Simulation summary

compound	symmetry	case	theory	remark	result
B2 PdCu	-	molybdenum at the palladium position, 1 in every 16 substituted	r2SCAN	doubtful	net spin moment of the cell 2.731 μB; largest spin moment on one atom 1.533 μB
FeAu4	I4/mmm	(101) surface, 8.4 Å thick	PBEsol	-	magnetic moment 0.63 μB per atom
Y2ScAlO6	P21/c	(010) surface, 8.3 Å thick	HSE12	-	ionization energy 7.30 eV
NaLiBe2P2	P-3m1	(11-20) surface, 7.3 Å thick	r2SCAN	-	ionization energy 4.68 eV
BaSrSi3	Amm2	-	HSE12s	-	density of states within about 0.4 eV of the Fermi level 0.404 states/eV per atom
Nb2S9	P-1	tellurium at the sulfur position (site 5 of 9), 5.56% Te-doped	HSE06+D3(BJ)	-	calculated widest gap near the Fermi level 1.722 eV; calculated gap between filled and empty levels 1.722 eV
orthorhombic GdVO3	-	(100) surface, 5.6 Å thick	r2SCAN	not the ground state	ionization energy 3.17 eV
barite (BaSO4)	-	(001) surface, 7.1 Å thick	HSE12	-	electron affinity 0.97 eV
Mo5Pt4	I4/mmm	(110) surface, 17.7 Å film	LDA	-	work function 4.53 eV
Rb2NaRhBr6	P-3m1	neutral bromine vacancy, 30-atom supercell, elemental reference states	r2SCAN+rVV10	-	formation energy 2.29 eV
LaAlPbGe	P3m1	-	HSEsol	-	calculated band gap 0.00 eV
Ga7AlN6P2	Pm	neutral Ga vacancy (site 4 of 5), 32-atom cell	HSE06	-	calculated widest gap near the Fermi level 0.637 eV; calculated gap between filled and empty levels 0.175 eV; net spin moment of the cell 1 μB; largest spin moment on one atom 0.546 μB
YPtSn	P31m	Ta substituting for Y, 1 in 9	r2SCAN+SOC	doubtful: it includes the strain energy of another functional's geometry	substitution energy 2.76 eV
Ga2AlAs3	C2221	Si substituting for Ga (site 1 of 2), 1 in 8	r2SCAN	doubtful	substitution energy 1.72 eV
Hf2Ti4In3	C2/m	neutral O interstitial, 27-atom cell, from the pure elements	r2SCAN+rVV10	doubtful: it includes the strain energy of another functional's geometry	formation energy -5.01 eV
In3S4	P-1	-	PBEsol	-	density of states within about 0.4 eV of the Fermi level 0.203 states/eV per atom